{"compound": "amorphous SiO2 on amorphous InGaZnO4 (model 2)", "system": "added Mg atom (bonded to 5 O at 1.98 to 2.45 Å; 4.0 Å into the amorphous InGaZnO4 from the interface) at Mg on Ga's site with added H (charge 0; 4.3 Å into the amorphous InGaZnO4 from the interface) in a stack", "method": "PBEsol ΔSCF on HSE06 geometries", "remark": "atoms' shifts narrowly missed their lab check; one small model of the interface", "Mg 2p core-level binding energy referenced to the a-InGaZnO4 VBM (calibrated against one experimental line) [eV]": 47.87}